DFT results

crystal & system & functional & remark & result & observed \\
\hline
NiAs-type IrSn & - & DFT (r2SCAN) & - & lattice parameter a 3.990 Å; length of lattice vector c 5.634 Å & a = 3.988, c = 5.567 Å (NiAs type, 298 K) \\
gaseous PbCl2 & name: lead dichloride & ωB97M-V without VV10//ωB97X-D3(BJ) & not checked against measurements & isotropic static electronic polarizability 10.6 Å³ & - \\
polar orthorhombic (Pca21) HfO2 with Al on 3.12% of the cation sites, Gd on 3.12% of the cation sites and compensating vacancies on 1.56% of the O sites & stress-free, one quasi-random Hf30AlGdO63 cell & DFT (LDA) & not checked against measurements; 4f levels left out & theoretical bandgap (counting any defect levels) 3.72 eV & - \\
*CH$_{3}$N(CH$_{2}$)CH$_{3}$ → *CH$_{3}$N(CH)CH$_{3}$ + *H over Rh(111) & - & r2SCAN+rVV10//rev-vdW-DF2 & not checked against measurements; the slab's lower magnetic state isn't used & reaction energy relative to isolated adsorbed species, without coadsorbate interactions -0.27 eV & - \\
interstitial H in amorphous In-Ga-Sn oxide (In:Ga:Sn = 4:1:1) & 155-atom sample no. 1 & r2SCAN + transition-state theory & a learned potential made the glass; the activation energy is too high, to judge by measurements & activation energy of the defect's diffusivity at charge +1, 100 to 400 °C 1.29 eV; log10 of the diffusion pre-exponential factor D$_{0}$ in cm²/s, charge state +1, 100 to 400 °C -2.4 & - \\
one extra Mo atom in amorphous SiC:H containing 42% H & charge +2, Fermi level at mid-gap, mean over cells' lowest sites & PBEsol on r2SCAN geometries & not checked against measurements; the glass is a bond-switching model; this method may prefer other sites & solution energy relative to bulk Mo 4.61 eV; solution energy with a gas-phase Mo atom as reference -2.51 eV & - \\
Cr adatom on free-standing monolayer h-BN & - & dielectric-dependent range-separated hybrid r2SCAN & the electrons may not be bound; the conduction band edge is a weakly bound state; such values missed their lab check & (0/-) level's depth below the conduction band minimum 0.64 eV & - \\
gas-phase dissociation ZrCpMe2 → ZrMe2 + Cp & - & CCSD(T)//ωB97X-D3(BJ) & not checked against measurements; a ground state's spin is unsure & BDE(0 K) 4.75 eV & - \\
the hcp Ru(0001) / 1 atomic plane of bcc Mo(110) / hcp Ru(0001) junction & listed from the bottom up, matched at 15:14:15 surface cells, strained by up to 1.8%, each crystal's close-packed rows turned from the last one's by 11° then 11° & DFT (r2SCAN) & an idealized interface; a layer is distorted or partly rebuilt & net Bader charge of the lower Ru normalized to interface area -3.4 e/nm²; Bader charge transfer per unit area, Mo (positive when the Mo donates electrons) 6.7 e/nm²; Bader charge per area on the upper Ru (positive = electron loss) -3.4 e/nm² & - \\
Ir(PF$_{3}$)$_{2}$⁺ + H + 2e⁻ channel in electron ionization of gaseous IrH(PF$_{3}$)$_{2}$ & - & r2SCAN-D4//ωB97X-D3(BJ) & not checked against measurements & E$_{th}$ (thermochemical, 0 K) 10.73 eV & - \\
the aqueous cleavage of the Si-O bond of SiF3-OSiH3 (a cluster model of SiO2) by water (helped by H3PO4) & 3 further explicit waters, etchant at 1 mol/L, associative path & ωB97M-V/C-PCM//B3LYP-D4 & this method missed its lab check & product-complex free energy at 25 °C, referenced to the free reactants 45.9 kJ/mol & - \\
Si(100) (2×1) reconstructed surface with every dimer atom capped by one H & BCl3 adsorbed, 1.18 nm² cell & r2SCAN+rVV10 & not checked against measurements & energy change on adsorption of the intact molecule (negative if bound) -0.26 eV & - \\
amorphous SiO2 with 4.1 OH per nm² & band of the rock of CH3 bonded to C (the 2nd highest in wavenumber of 3 such; 3 modes per cell) at the reacting site before the step O-H* + O-Hf(NEtMe)3* → (O)2Hf(NEtMe)2* + HNEtMe (earlier: Hf(NEtMe)4 binds at O-H and loses NEtMe as HNEtMe), 1.5 nm² cell & rev-vdW-DF2 & not checked against measurements; one small patch, and a learned potential made the glass & per-cell infrared absorption intensity for light polarized normal to the surface 37 km/mol & - \\
low-density non-crystalline InGaZnO$_{4}$ (mass density 5.24 g/cm³) & Ga atom (bonded to 4 O; 3.74 Å from the defect) at interstitial H (charge +1; as a hydroxyl; nearest metals In at 2.6 Å, In at 2.6 Å, In at 2.9 Å, Ga at 3.1 Å and In at 3.1 Å) & DFT (r2SCAN) & not checked against measurements; a learned potential made the glass; without the cell's charged background, about 0.2 eV higher per unit of positive charge; with the core hole its sign may differ & initial-state gallium 1s core-electron binding energy minus its mean value in the film without defects 0.03 eV; Ga 1s BE shift (initial state only, same atom, defective minus pristine) 0.02 eV & - \\
substitutional chlorine impurity (Cl_O) in amorphous In-Ga-Zn-O of composition In:Ga:Zn = 4:1:1 & at an O site originally bonded to Zn at 2.02 Å, In at 2.16 Å, In at 2.16 Å, In at 2.39 Å & hybrid DFT (HSE06) & a learned potential made the glass; not checked against measurements; one site in one model & energy of reaction of ½Cl$_{2}$ with the oxygen vacancy of charge 0 to give a filled site of charge +1 (Fermi level at the bottom of the conduction band, negative if energetically favourable) -2.41 eV; energy of reaction of ½Cl$_{2}$ with the oxygen vacancy of charge +2 to give a filled site of charge +1 (Fermi level at the bottom of the conduction band, negative if energetically favourable) -1.91 eV & - \\
HfO$_{2}$/InP(001) stack (In-terminated substrate) & O atom (bonded to 2 Hf at 2.02 to 2.27 Å and 1 In at 2.17 Å; 1.6 Å into the amorphous HfO2 from the interface) in a stack & r2SCAN ΔSCF on HSE06 geometries & atoms' shifts narrowly missed their lab check; one small model of the interface & O 1s binding energy shift relative to the average inside the amorphous HfO$_{2}$ -0.17 eV & - \\
amorphous In-Ga-Zn oxide (In:Ga:Zn = 1:1:4) & O atom (bonded to 1 In and 3 Zn; 3.90 Å from the defect) at an O vacancy (charge +2; the missing O was bonded to 1 Ga and 3 Zn; nearest metals Zn at 2.2 Å, Zn at 2.4 Å, Ga at 2.4 Å, Zn at 2.6 Å and Ga at 3.1 Å) & HSE06 on r2SCAN geometries & such values missed their lab check; a learned potential made the glass & ¹⁷O C_Q -3.49 MHz & - \\
pristine Co(0001) & surface Co atom (bonded to 9 Co, and to Al of the adsorbate; level with the adsorbate-free surface's top heavy atom; one of 3 alike) beside reacted AlMe3 (split into CH3Al (on Co) and 2 × CH3 (on Co)), coverage 1.19 per nm² & RPBE ΔSCF on r2SCAN+rVV10 geometries & its lab check passed, but had no case like this; its calibration, in a metal, may not carry over; other products may be lower; about the mean of a spin-split line & cobalt 2p3/2 electron binding energy below the Fermi level after calibration against a single experimental peak 778.16 eV & - \\
one N atom replacing one O atom in amorphous In-Ga oxide (In:Ga atomic ratio 1:1) & at an O site originally bonded to Ga at 1.84 Å, Ga at 1.84 Å, In at 2.18 Å, Fermi level at the conduction band minimum, against ½N2 and ½O2 & DD-PBE0 & a learned potential made the glass; not checked against measurements, and a related check on crystals missed; a single hole may be bound too weakly; one site in one model & E^f (q = 0) 4.54 eV & - \\
bromine–tantalum neutral-atom pair in isolation & lowest electronic state found, spin-unrestricted & scalar-relativistic ωB97M-V & unlike r2SCAN's & net number of unpaired spins at a separation of 2 Å 2; net number of unpaired spins at a separation of 2.2 Å 2 & - \\
reaction Ru(EtCp)(dmpd)* → Ru(cyclo[C(CHCH3)CHCHCHCH])(dmpd)* + H* on Ru(0001) precovered with 5.0 H per nm² & 1.59 nm² cell, dmpd: 2,4-dimethylpentadienyl & harmonic transition-state theory on r2SCAN+rVV10//rev-vdW-DF2 & the same calculation in rev-vdW-DF2 missed its lab check on clean surfaces' barriers; the search may have missed a lower arrangement of the layer; may be too fast, as any rise to the separated fragments isn't counted & decadic logarithm of the forward rate coefficient in s⁻¹ at 200 °C 11.4; decadic logarithm of the forward rate coefficient in s⁻¹ at 300 °C 11.7; decadic logarithm of the forward rate coefficient in s⁻¹ at 400 °C 11.9 & - \\
gaseous AlMe(OSiMe3) & name: methyl(trimethylsiloxo)aluminium & ωB97M-V//ωB97X-D3(BJ) & - & proportion of Al 3s character in the extra electron's orbital in the optimised anion structure 38 %; proportion of Al 3p character in the extra electron's orbital in the optimised anion structure 33 %; proportion of C 2p character in the extra electron's orbital in the optimised anion structure 11 %; excess-electron MO fraction outside the free atoms' occupied AO shells (optimized anion) 6 %; RMS radius of the excess-electron orbital in the relaxed anion 2.1 Å & - \\
bare Mo(110) surface & reaction Mo(PhEt)2 → Mo(PhEt)* + PhEt* (Mo(PhEt)2 = bis(ethylbenzene)molybdenum), 1.12 nm² cell & optB88-vdW//r2SCAN+rVV10 & r2SCAN+rVV10 missed its lab check on barriers; a higher saddle may lie on the way; a structure isn't fully relaxed; crowded by its periodic images; the saddle may be that of another motion & apparent activation energy relative to the separated reactants -2.93 eV & - \\
sulfur–xenon neutral-atom pair in isolation & lowest electronic state found, head-on collision, by centre-of-mass energy & scalar-relativistic PBE0 & not checked against measurements & r$_{min}$ at 1000 eV 0.585 Å; r$_{min}$ at 3000 eV 0.3925 Å & - \\